reaction HCOOH* → HCO* + OH* on Ru(0001) precovered with 1.3 (EtCp) per nm², 1.59 nm² cell | harmonic transition-state theory on r²SCAN+rVV10//rev-vdW-DF2 (remark: the same calculation in rev-vdW-DF2 missed its lab check on clean surfaces' barriers) | log10(kf/s⁻¹) at 200 °C 10.8 | log10(kf/s⁻¹) at 300 °C 11.0 | log10(kf/s⁻¹) at 400 °C 11.2
the reaction BH3* + Br* → BH2* + HBr* on Mo(110) precovered with 6.2 Br per nm², 1.12 nm² cell | harmonic transition-state theory on optB88-vdW//rev-vdW-DF2 (remark: the same calculation in rev-vdW-DF2 missed its lab check on clean surfaces' barriers; the barrier may be too high, as the path starts above the reactants' lowest state) | log10 of the forward rate coefficient in s⁻¹ per surface site at 200 °C, for unit coverages of the reactants -14.0 | log10 of the forward rate coefficient in s⁻¹ per surface site at 300 °C, for unit coverages of the reactants -9.1 | log10 of the forward rate coefficient in s⁻¹ per surface site at 400 °C, for unit coverages of the reactants -5.7 | log10 kb (s⁻¹ per site, unit coverages) at 300 °C 6.3
reaction Rh(MeCp)(chd)* → Rh(cyclo[C(CH2)CHCHCHCH])(chd)* + H* on Rh(111), chd: 1,3-cyclohexadiene | harmonic transition-state theory on r²SCAN+rVV10//rev-vdW-DF2 (remark: the same calculation in rev-vdW-DF2 missed its lab check on barriers; the slab's lower magnetic state isn't used) | log10(kf/s⁻¹) at 200 °C 10.7 | log10(kf/s⁻¹) at 300 °C 11.1 | log10(kf/s⁻¹) at 400 °C 11.4 | log10 kb (s⁻¹ per site, unit coverages) at 300 °C -10.4 | log₁₀ of the surface reaction probability per collision from the gas phase at 300 °C 0.0